At the GGA-PBE level, Hg4S2SeTe (P3m1) (P3m1-type order, 10% pairs of dissimilar atoms) shows a crystal density of 7.338 g/cm3, a nearest-neighbor distance averaged over all atoms of 2.657 angstrom, a lattice constant a of 4.404 angstrom and a c lattice constant of 28.92 angstrom.

According to GGA-PBEsol, CuScGaC2 (P-4m2) has a crystal density of 5.148 g/cm3, a nearest-neighbor distance averaged over all atoms of 2.194 angstrom, a lattice constant a of 3.724 angstrom, a c lattice constant of 4.705 angstrom and an average of the 4 shortest interatomic distances from the Cu site of 2.188 angstrom.

At the GGA-PBE level, Sc3InN4 (Pm-3m) (-1.6% biaxial strain in the (001) plane) shows a crystal density of 5.425 g/cm3, a nearest-neighbor distance averaged over all atoms of 2.249 angstrom, a d_min(Sc–first shell) of 2.249 angstrom, a longest Sc bond length in the first coordination shell of 2.312 angstrom and a strain perpendicular to the (001) plane of 1.144 %.

At the DFT-LDA level, Cd3In2SiO8 (Cm) shows a crystal density of 6.769 g/cm3, a nearest-neighbor distance averaged over all atoms of 2.003 angstrom, a lattice constant a of 17.86 angstrom, a lattice parameter b of 3.168 angstrom, a c lattice constant of 6.343 angstrom and a lattice parameter β (conventional cell) of 98.70 deg.